Computed values

[r²SCAN+rVV10] otherwise clean Si(001)-2×1, reaction SiH2Cl* → SiH2* + Cl* (decomposition of an adsorbed fragment; the group's Cl moves to a surface Si atom that is three or more bonds from its site, and its Si atom bonds to a surface Si atom that is two bonds from its site) at the two atoms of one dimer (Ge-SiH2Cl and Ge-Cl), 2.36 nm² cell (remark: not checked against measurements): reaction energy (to the product, at the best site found) = -0.86 eV
[r²SCAN+rVV10//rev-vdW-DF2] surface reaction CH2OH_ads → CHOH_ads + H_ads on NiSi(010) terminated by both Ni and Si atoms (axis convention b < a < c) (remark: not checked against measurements): reaction energy (each species adsorbed separately) = 0.17 eV
[optB88-vdW//r²SCAN+rVV10] clean (110) facet of W, reaction HfCp2Me2 → Hf(C5H5)2Me* + Me* (HfCp2Me2 = bis(cyclopentadienyl)dimethylhafnium) at a full inhibitor layer of acetylacetone (enol) (bound by Hacac → C5H7O2* + ½ H2; 2.7 per nm²), in-plane cell area 1.48 nm² (remark: not checked against measurements; a product has no bond to the surface, and might desorb; other bonds change too; the inhibitors move aside, over an unknown barrier): reaction energy (from the separated reactants to the adsorbed products) = 0.14 eV
[ωB97M-V//r²SCAN+rVV10] La2O3(0001) (hexagonal, hydroxylated, 10.0 OH/nm²), reaction OH* + aniline → NHPh* + H2O, in-plane cell area 1.20 nm² (remark: not checked against measurements; the slab has a lower form; the surface has many forms, and lower ones may exist): reaction energy (from the separated reactants to the adsorbed products) = -0.64 eV, reaction energy (from the separated reactants to the separated products) = 0.64 eV, desorption energy of the gaseous product = 1.28 eV
[rev-vdW-DF2//r²SCAN+rVV10] hydroxylated monoclinic ZrO2(-111), with 4.5 bridging OH per nm², reaction O-H* + MoO2Cl2 → O-MoO2Cl* + HCl at a full inhibitor layer of butanethiol (bound by BuSH + OH* → C4H9S* + H2O; 3.0 per nm²), less one molecule per cell,, 1.33 nm² cell (remark: not checked against measurements; the separated products may be too high): reaction energy (from the separated reactants to the separated products) = -0.34 eV
[optB88-vdW//rev-vdW-DF2] dissociation step *RhCl(CO) → *RhCl + *CO on the (211) facet of Rh (remark: this method puts whole depositions too far uphill): reaction energy (each species adsorbed separately) = -0.16 eV
[ωB97M-V//r²SCAN+rVV10] amorphous HfO2 with 6.7 OH/nm², reaction butanal → C4H7O* + H* (as an enolate), in-plane cell area 1.19 nm² (remark: not checked against measurements; one patch of a glass that a learned potential made): reaction energy (from the separated reactants to the adsorbed products, with the surface annealed) = -0.86 eV
[r²SCAN+rVV10] clean (110) facet of Mo, reaction [O]* + MoO2(acac)2 → acac* + [O]MoO2(acac) (MoO2(acac)2 = bis(acetylacetonato)dioxomolybdenum) at a full inhibitor layer of acetic acid (bound by AcOH → C2H3O* + O* + ½ H2; 3.9 per nm²), in-plane cell area 1.54 nm² (remark: not checked against measurements): reaction energy (from the separated reactants to the separated products) = 2.74 eV
[optB88-vdW//rev-vdW-DF2] reaction Mo(HN(CH3)2)(N(CH3)2)(NH2)* → Mo(N(CH3)2)(NH2)* + HN(CH3)2* on Mo/N-terminated β-Mo2N(001) (remark: this method puts whole depositions too far uphill): reaction energy (each species adsorbed separately) = -0.22 eV
[rev-vdW-DF2] AlH2Cl* → AlH2* + Cl* on Ru(0001) (remark: this method puts whole depositions too far uphill): reaction energy (each species adsorbed separately) = 0.29 eV
[rev-vdW-DF2] the reaction SiCl2SiCl3* → SiCl3* + SiCl2* on Co/Si-terminated CoSi2(110) (remark: not checked against measurements): reaction energy (each species adsorbed separately) = -0.40 eV
[rev-vdW-DF2] surface reaction NO(ads) → N(ads) + O(ads) on Al-terminated Al3Ta(110) (remark: not checked against measurements): reaction energy (each species adsorbed separately) = -3.21 eV